DFT results

Task: estimate the GGA-PBEsol result for Sr4HfGe3O12 (space group P-1) (remark: without LO-TO splitting).
Answer: highest zone-center phonon 837 cm-1

Task: estimate the GGA-PBEsol result for tetragonal BaPdZn2Si (space group I4mm, #107) (+4.5% shear deformation between [110] and [001]).
Answer: lowest optical phonon at the zone centre (negative if imaginary) 76.46 cm⁻¹